Simulation summary

Q: What does HSE06 give for tellurium-site selenium in Ag₃SiTe₄ (space group I4̄2m, tetragonal) (1 in every 16 substituted) (remark: doubtful: it includes the strain energy of another functional's geometry)?
A: The substitutional energy is -0.26 eV.

Task: estimate the PBEsol result for a neutral missing platinum atom (next to 4 Mg, 4 Pt and 4 Zr) in Pt₃ZrMg₂ (space group P4/mmm, tetragonal) (24-atom supercell, referenced to the pure elements).
Answer: formation enthalpy 2.50 eV

Task: estimate the r²SCAN result for a neutral native rubidium interstitial in GaRbSbH (space group P3m1, trigonal) (periodic cell with 36 atoms).
Answer: calculated maximum gap around the Fermi energy 1.051 eV and calculated energy of the lowest unoccupied state relative to the highest occupied state 0.000 eV

Task: estimate the SOGGA result for the (110) facet of ScMg₄Se₅ (space group I4/mmm, tetragonal) (slab thickness = 10.8 Å).
Answer: work function Φ 3.03 eV

Q: What does PBEsol+DMFT give for CrCaP₂O₇ (space group P1̄, triclinic) (remark: not the ground state)?
A: The largest long-lived d-shell local moment in the paramagnetic state is 3.917 μ_B and the largest instantaneous d-shell moment m_inst is 3.962 μ_B.

Q: What does HISS+SOC give for the (001) facet of Bi₂Pt (space group Pnnm, orthorhombic) (slab thickness = 10.4 Å) (remark: doubtful: it includes the strain energy of another functional's geometry)?
A: The specific surface energy is 0.83 J/m^2.

Q: What does HSE06 give for V substituting for Ge in GeO2 (space group I4/m) (8.33% V) (remark: doubtful)?
A: The calculated maximum gap around the Fermi energy is 3.216 eV.
In the lab, undoped GeO2 (amorphous) shows an optical gap of 5.6 eV (absorption edge, fused glass).

Q: What does r²SCAN give for the (010) facet of SrCO₃ (space group P2₁/m, monoclinic) (slab thickness = 7.6 Å)?
A: The ionization potential (IP) is 6.10 eV.

Q: What does vdW-DF2 give for aluminum-site silicon in AlZn₂Au₄Mg (space group R3̄m, rhombohedral) (1 in every 4 substituted) (remark: doubtful: it includes the strain energy of another functional's geometry)?
A: The substitutional energy is 1.79 eV.

Task: estimate the DD-RSH-CAM result for GaAl4As2Sb3 (space group Cm).
Answer: calculated maximum gap around the Fermi energy 1.384 eV and calculated energy of the lowest unoccupied state relative to the highest occupied state 1.384 eV

Q: What does PBEsol give for the (110) facet of Ga₅FeRu₄ (space group P4/mmm, tetragonal) (slab thickness = 4.2 Å)?
A: The specific surface energy is 1.91 J/m^2.

Task: estimate the HISS result for a neutral missing gold atom in AuRb₄Br₃ (space group Cmmm, orthorhombic) (periodic cell with 32 atoms).
Answer: calculated maximum gap around the Fermi energy 3.148 eV, calculated energy of the lowest unoccupied state relative to the highest occupied state 0.550 eV, total magnetic moment per cell 1 μ_B and maximum spin magnetic moment on a single atom 0.021 μ_B

Q: What does HSE06 give for the (112̄0) facet of BiCo₂O₆ (space group P3̄1m, trigonal) (slab thickness = 9.7 Å)?
A: The maximum spin magnetic moment on a single atom is 1.343 μ_B.

Task: estimate the HSE06 result for Co2Pt3Cu7 (space group Cmmm).
Answer: magnetic moment 0.49 Bohr magnetons per atom

Q: What does HSE06 give for gallium-site indium (site 2 of 3) in AlGa₄Au₃Ca₂ (space group C222, orthorhombic) (1 in every 12 substituted)?
A: The DOS within ~0.4 eV of EF is 0.347 states/eV per atom.

Task: estimate the r²SCAN result for tin-site titanium in SnCu₂Te₃ (space group Cm, monoclinic) (1 in every 5 substituted).
Answer: cell parameter a 7.463 Å, cell parameter along the b axis 12.94 Å, cell length c 4.319 Å, doped-site bond distance d_avg, averaged over the 4 nearest neighbours 2.678 Å and volumetric strain based on volume per atom -1.218 %

Q: What does r2SCAN+D3(BJ)+SOC give for the (112̄0) facet of Bi₂AsSe (space group R3̄m, rhombohedral) (slab thickness = 10.2 Å)?
A: The calculated VBM–CBM gap is 0.00 eV.

Q: What does BEEF-vdW give for iridium-site platinum (next to 4 Ir, 6 Ta and 2 W) in Ir₄WTa₃ (space group Pmmm, orthorhombic) (1 in every 16 substituted) (remark: doubtful: it includes the strain energy of another functional's geometry)?
A: The substitutional energy is -0.05 eV.

Q: What does DD-RSH-CAM give for lead-site antimony in HPb₂PF₁₀ (space group P1̄, triclinic) (1 in every 4 substituted) (remark: doubtful: differences from other cells or methods may come from unequal k-meshes, smearings or other settings)?
A: The maximum spin magnetic moment on a single atom is 0.202 μ_B.

Q: What does r²SCAN give for tantalum-site niobium (site 2 of 3) in Ga₂MnTa₃C₂ (space group P3m1, trigonal) (1 in every 12 substituted)?
A: The cell parameter a is 3.097 Å, the cell length c is 13.20 Å, the doped-site bond distance d_avg, averaged over the 3 nearest neighbours is 2.196 Å and the volumetric strain based on volume per atom is 0.145 %.

Task: estimate the PBEsol+D3 result for tellurium-site arsenic in ordered InTe₀.₅Se₀.₅ (space group P6̄m2, hexagonal) (dopant: As, 12.5%) (remark: doubtful).
Answer: total magnetic moment per cell 0.012 μ_B and maximum spin magnetic moment on a single atom 0.002 μ_B

Task: estimate the PBEsol result for AlCuLaSi₂ (space group I4̄m2, tetragonal).
Answer: lowest optical-branch frequency at the BZ center (negative for an imaginary mode) 87.76 cm-1

Q: What does PET-OMat-S (machine-learned potential) give for the (010) facet of SrN₆ (space group Fddd, orthorhombic) (slab thickness = 11.5 Å)?
A: The specific surface energy is 0.29 J/m^2.

Q: What does r²SCAN give for a neutral missing phosphorus atom (next to 3 B and 1 Ga) in Ga₂BP₃ (space group P3m1, trigonal) (periodic cell with 24 atoms)?
A: The mean outward relaxation of the nearest neighbours around the defect is 0.698 Å and the maximum host-atom displacement is 0.954 Å.

Task: estimate the HSE06 result for the (001) facet of AlFeGe (space group P4/nmm, tetragonal) (slab thickness = 21.9 Å).
Answer: work function Φ 3.86 eV

Q: What does PBEsol give for Ti substituting for Sc (site 2 of 2) in Sc2Ga2AlN5 (space group R3m) (1 in 8)?
A: The substitutional energy is 0.94 eV.

Q: What does r²SCAN give for arsenic-site tin (site 2 of 2) in ordered In₀.₄Al₀.₆As₀.₈Sb₀.₂ (space group I4̄m2, tetragonal) (1 in every 12 substituted)?
A: The cell parameter a is 4.210 Å, the cell length c is 30.18 Å, the doped-site bond distance d_avg, averaged over the 4 nearest neighbours is 2.697 Å and the volumetric strain based on volume per atom is 1.822 %.

Task: estimate the MACE-MPA-0 (machine-learned potential) result for ordered Mg₀.₂Cd₀.₄Hg₀.₄Se (space group I4̄m2, tetragonal).
Answer: bulk modulus 39 GPa

Task: estimate the HISS result for the (101) facet of Al₅Pt₄Rh (space group P4/m, tetragonal) (slab thickness = 8.5 Å).
Answer: DOS within ~0.2 eV of EF 0.220 states/eV per atom

Q: What does r²SCAN give for Fr₂GeAs₂ (space group C2/c, monoclinic)?
A: The cell parameter a is 10.28 Å, the cell parameter along the b axis is 14.98 Å and the cell length c is 6.674 Å.

Q: What does HSE06 give for nitrogen-site sulfur (site 1 of 2) in Zr₇C₃N₄ (space group C2/m, monoclinic) (1 in every 12 substituted)?
A: The DOS within ~0.4 eV of EF is 0.218 states/eV per atom.

Q: What does PBEsol give for aluminum-site bismuth in beta1-AlCu₃ (space group Fm3̄m, cubic) (dopant: Bi, 25%) (remark: doubtful)?
A: The DOS within ~0.4 eV of EF is 0.311 states/eV per atom.